| formula | system | functional | remark | ⁶⁷Zn NMR quadrupolar coupling parameter C_Q [MHz] | η (EFG) |
|---|---|---|---|---|---|
| amorphous InGaZnO4 | Zn atom (neighbours O at 1.92, 1.93 and 2.02 Å; H at 1.87 Å; nearest metal Ga at 2.93 Å; 1.87 Å from the defect) at an O vacancy holding one H (charge +1; as H on metal; the missing O was bonded to 2 In and 2 Zn; nearest metals Zn at 1.9 Å, In at 2.0 Å, In at 2.4 Å, Zn at 2.5 Å and Zn at 3.8 Å) | LAK on r²SCAN geometries | such values missed their lab check; a learned potential made the glass; the sign means little, as η is near 1 | -27.9 | 0.96 |